DFT results

formula & symmetry & theory & V/N [Å3/atom] \\
\hline
BeMg3S2Te2 & R3m & GGA-PBEsol & 25 \\